Simulation summary

TiRuO$_{4}$, (010) film, about 13 Å thick ({110} on the underlying tetragonal axes), with Se for the outermost O | WC | D(E) averaged from about 0.2 eV below to about 0.2 eV above E$_{F}$: 0.609 states/eV per atom | spin polarisation in the vicinity of the Fermi level: -2.94 % | largest local spin magnetic moment μ$_{spin}$: 0.431 μ_B
Y$_{3}$Ni$_{2}$PdAl$_{3}$ (P$\bar{6}$) | MACE-MPA-0 (machine-learned potential) | speed of sound (shear waves, polycrystal): 2.585 km/s | elastic-constant Debye temperature T$_{D}$: 321.3 K